r2SCAN predicts that amorphous InGaZnO4 of low density (4.75 g/cm³) (remark: a learned potential made the glass) has a fraction of In with CN = 4 of 12 %, a fraction of In with CN = 5 of 71 % and a fraction of In with CN = 6 of 17 %.